{"compound": "CdF4Sr", "space_group": "R-3m", "system": "(11-20) slab, 4.0 Å slab", "method": "DFT (PBEsol)", "mean nearest-neighbour distance [Å]": 2.265, "distance between the top and bottom atomic planes of the slab [Å]": 2.310, "minimum distance between any two atoms [Å]": 2.245}
{"compound": "ZnSe", "space_group": "P4/nmm", "system": "sheet, 2 layers", "method": "PBE+D3(BJ)", "mean nearest-neighbour distance [Å]": 2.519, "geometric thickness (center to center of the outermost atoms) [Å]": 8.335, "mean interlayer distance [Å]": 5.319}
{"compound": "ScInN2", "system": "(010) film, about 8 Å thick ({110} on the underlying cubic axes), with Y for the outermost Sc", "method": "DFT (PBEsol)", "mean nearest-neighbour distance [Å]": 2.210, "geometric thickness (center to center of the outermost atoms) [Å]": 6.574, "nearest-neighbour distance from a substitution site to the rest of the slab [Å]": 2.166}
{"compound": "NbMn", "system": "(010) film, about 11 Å thick ({110} on the underlying cubic axes), with Ti for the outermost Mn", "method": "DFT (PBEsol)", "mean nearest-neighbour distance [Å]": 2.560, "geometric thickness (center to center of the outermost atoms) [Å]": 9.121, "nearest-neighbour distance from a substitution site to the rest of the slab [Å]": 2.563}